Calculated properties

compound	system	method	Wiberg bond index (WBI) for the Si-O bond to the departing group	IAO-derived charge of the silicon center [e]	charge of the departing O atom in the intrinsic atomic orbital basis [e]
second transition state in the aqueous cleavage of the Si-O bond of Si(CH2CH2CF3)(OH)2-OSiH3 (a cluster model of a low-k film or a silane's monolayer) by acid hydrolysis with H3O⁺	3 further explicit waters, etchant at 1 mol/L, associative path; at this point: Si-O breaks and H transfer	ωB97M-V/SMD//B3LYP-D4	0.30	1.80	-0.85
second transition state for cleavage of the Si–O bond in the SiO2 cluster model Si(OSiH3)(OH)F-OSiH3 by H2F3⁻ in water	3 further explicit waters, etchant at 1 mol/L, associative path; at this point: H transfer	ωB97M-V/SMD//B3LYP-D4	0.43	1.96	-0.90